compound; space group; functional; result; experiment
GaSb; #123; DFT-r2SCAN; E_f 0.20 eV per atom; GaSb (F-43m): formation enthalpy = -0.217 eV/atom (298 K)
HfCo₂Si₂; #139; DFT-PBE; calculated E_gap 0.00 eV; -
SnGe; P3m1; DFT (LDA); E_f 0.08 eV per atom; -
BaSrTi₂O₆; #38; DFT-PBE; "mass density 5.396 g/cm^3; average nearest-neighbour interatomic distance 2.063 Å"; -